Calculated properties

1. WVS3Te in P3m1, phosphorus-on-sulfur substitution (P_S) (site 5 of 6), 1 in 18: rMS-RPBEl electronic DOS in a window of about ±0.4 eV centered on the Fermi energy 0.272 states/eV per atom, spin polarization near the Fermi level -16.04 %, net spin magnetisation per cell 2.796 μ_B, highest spin moment of any atom 0.901 μ_B
2. SrNi2Ga2 in Cmme: r²SCAN+rVV10 electronic DOS in a window of about ±0.4 eV centered on the Fermi energy 0.582 states/eV per atom
3. Mn3Fe3Ge2 in P-6m2, As substituting for Ge (site 1 of 2), 1 in 6: DFT-r2SCAN electronic DOS in a window of about ±0.4 eV centered on the Fermi energy 0.711 states/eV per atom, spin polarization near the Fermi level -35.41 %, highest spin moment of any atom 3.531 μ_B
4. Ni3Si in Pm-3m: OFR2 electronic DOS in a window of about ±0.4 eV centered on the Fermi energy 0.633 states/eV per atom